[r²SCAN on HSE06 geometries] m-HfO2, Ta-for-Hf substitution (Ta(Hf)), charge 0, spin 1/2, about C1 symmetry, nucleus: O with 1 Ta at 2.14 Å and 3 Hf at 2.17 to 2.27 Å, 2.14 Å from the atom with the most spin (remark: in a test radical the isotropic part was over 25% off the all-electron value): Fermi contact hyperfine coupling a_iso of ¹⁷O = -2.10 MHz, ¹⁷O dipolar hyperfine coupling T (A∥ = a_iso + 2T) = -3.77 MHz
[DD-PBE0 on HSE06 geometries] α-quartz SiO2, Ag at an interstitial site (Ag(i)), charge +2, spin 1/2, about C2 symmetry, nucleus: O with 2 Si at 1.69 Å and 1 Ag at 2.06 Å, 2.06 Å from the atom with the most spin, mean of 2 alike: Fermi contact hyperfine coupling a_iso of ¹⁷O = -49.3 MHz, ¹⁷O dipolar hyperfine coupling T (A∥ = a_iso + 2T) = -22.0 MHz, ¹⁷O quadrupole coupling constant = 6.15 MHz, N↑ − N↓ in the atom's Voronoi cell = 0.120 electrons